{"compound": "Er2Ir3Si", "space_group": "R-3m, #166", "method": "r2SCAN", "V/N [Å3/atom]": 17.0}
{"compound": "Ag2GeHgSTe3", "space_group": "P1, #1", "method": "r2SCANh", "V/N [Å3/atom]": 29.6}